- Ga3 In1 Se1 Te3 (space group P3m1), (0001)-plane biaxial strain: +0.75%: r²SCAN+D3(BJ) strain energy 0.975 meV/atom, mean in-plane stress (negative in compression) 0.680 GPa
- InGa2Al3As4Sb2 (space group Cm): DFT (PBEsol) atomic volume 25.6 Å³ per atom
- Se3 Ta2 (space group P2₁/m), (100)-plane biaxial strain: -1.2%: MACE-MPA-0 (machine-learned potential) (remark: without LO-TO splitting) top zone-centre optical mode 241 cm⁻¹
- Cd2 S2 Se3 Zn3 (space group Imm2), -2.25% uniaxial strain parallel to [010]: r2SCAN meta-GGA ε_s 9.5
- In4Al3P6Sb (space group Cm): HSE06 hybrid DFT computed lowest direct bandgap 1.800 eV
- Ca2 Mg1 O3 (space group Immm), under 3 GPa: r²SCAN+D4 (remark: without LO-TO splitting) top zone-centre optical mode 496 cm⁻¹
- Rh1 Ti3 (space group Pm3̄n): LAK mean density of states in a window of roughly ±0.2 eV centred on E_F 1.338 states/eV per atom
- TiHfZn4 (space group F-43m): HSE06 hybrid DFT mean density of states in a window of roughly ±0.2 eV centred on E_F 0.279 states/eV per atom, spin polarization near E_F -3.21 %, maximum spin magnetic moment on a single atom 1.640 Bohr magnetons
- Ir3 Zn1 (space group Cmmm): HSE12 atomic volume 13.9 Å³ per atom
- Al4P3As (space group P-4m2), -0.8% uniaxial strain along [100]: DFT (PBEsol) strain energy 0.514 meV/atom, σ_uniaxial (tensile > 0) -0.957 GPa
- Al2 Si1 Te1 (space group I4̄2d): PET-OMAD-S (machine-learned potential) Hill shear modulus 26.39 GPa, Young's modulus (Voigt–Reuss–Hill average) 68.03 GPa, second-order elastic constant C11 77.37 GPa, second-order elastic constant C12 42.48 GPa, second-order elastic constant C13 41.17 GPa, second-order elastic constant C33 78.72 GPa
- Al2 As3 In2 P1 (space group Amm2): r2SCAN meta-GGA computed lowest direct bandgap 1.368 eV
- Ag1 As1 La1 (space group P6₃/mmc): optPBE-vdW formation enthalpy -0.80 eV/atom
- Li1 Sb1 Sn1 (space group P3m1): r²SCAN+rVV10 atomic volume 27.2 Å³ per atom
- Cl3 K2 Na1 (space group I4/mmm): HSE06 hybrid DFT computed lowest direct bandgap 6.309 eV
- CuGeP2 (space group I-42d), +2% biaxial strain in the (001) plane: DFT-LDA (remark: without LO-TO splitting) top zone-centre optical mode 359 cm⁻¹